Calculated properties

DFT (r2SCAN) predicts that half-Heusler SnAuSc (-2% uniaxial strain parallel to [001]) has a volumetric mass density of 8.901 g/cm3, an average nearest-neighbor distance of 2.796 Å, a shortest bond length from Au to its first coordination sphere of 2.796 Å, a maximum first-shell bond length around gold of 2.796 Å and an average strain perpendicular to the loading direction of 0.683 %.
DFT (r2SCAN) gives cubic monocalcium silicate perovskite (-1% uniaxial strain parallel to [001]) a volumetric mass density of 4.253 g/cm3, an average nearest-neighbor distance of 1.927 Å, a shortest bond length from Ca to its first coordination sphere of 2.516 Å, a maximum first-shell bond length around calcium of 2.533 Å and an average strain perpendicular to the loading direction of 0.310 %. As measured, unstrained CaSiO3 (cubic perovskite, Pm-3m) has a density of 4.2 g/cm³ (298 K).
DFT-PBEsol gives BaCuP [I41md] a volumetric mass density of 5.792 g/cm3, an average nearest-neighbor distance of 2.660 Å, a lattice constant a of 4.307 Å, a cell length c of 14.33 Å and a ⟨dNN⟩ (Cu site, 3-fold coordination) of 2.438 Å.
DFT (r2SCAN) predicts that MnIn [Pm-3m] (remark: not the ground state) has a volumetric mass density of 7.785 g/cm3, an average nearest-neighbor distance of 2.865 Å, a lattice constant a of 3.308 Å and a ⟨dNN⟩ (In site, 8-fold coordination) of 2.865 Å.
DFT (r2SCAN) gives monoclinic Al2Na6AsP3 [#8] a volumetric mass density of 2.189 g/cm3, an average nearest-neighbor distance of 2.647 Å, a lattice constant a of 14.92 Å, a unit-cell parameter b of 6.043 Å, a cell length c of 6.791 Å and a ∠(a, c) of the conventional cell of 116.9 degrees.
DFT (r2SCAN) predicts that tetragonal CuIrSr2C [#123] has a volumetric mass density of 6.435 g/cm3, an average nearest-neighbor distance of 2.526 Å, a lattice constant a of 5.461 Å, a cell length c of 3.834 Å and a ⟨dNN⟩ (Cu site, 8-fold coordination) of 3.336 Å.
hybrid DFT (HSE06) predicts that CsAuMgTe2 [Cmme] has a volumetric mass density of 5.473 g/cm3, an average nearest-neighbor distance of 2.921 Å, a lattice constant a of 6.994 Å, a unit-cell parameter b of 15.45 Å, a cell length c of 6.843 Å and a ⟨dNN⟩ (Mg site, 4-fold coordination) of 2.831 Å.
DFT (r2SCAN) predicts that rhombohedral Ag3Sc2Mg2 [#166] has a volumetric mass density of 5.342 g/cm3, an average nearest-neighbor distance of 2.742 Å, a lattice constant a of 4.826 Å, a cell length c of 21.37 Å and an avg. 1NN shell distance (Ag site) of 3.017 Å.